With PBE, we obtain for ordered Sc₀.₂₅In₀.₇₅N [P4̄3m, #215] a mixing energy relative to ScN and InN in the F4̄3m structure of 9.138 meV atom⁻¹.